First-principles data

compound & space group & functional & result \\
\hline
Sb$_{8}$Te$_{3}$ & R$\bar{3}$m & r2SCAN+D4, with independent particles & film extinction coefficient at 248 nm 2.01; refractive index n of the film at 248 nm 0.96 \\
SrAl$_{2}$Se$_{4}$ & Cccm & r2SCAN+rVV10 & ΔE$_{f}$ -1.47 eV atom⁻¹ \\